DFT results

Formula	Space group	Case	Method	Result
TaWMo2	Imm2	-	SevenNet-l3i5 (machine-learned potential)	compression modulus 270 GPa
Sr2Cu4GeAs3	P-4m2	neutral N interstitial, 30-atom cell	HISS	density of states within about 0.4 eV of the Fermi energy 0.237 states/eV per atom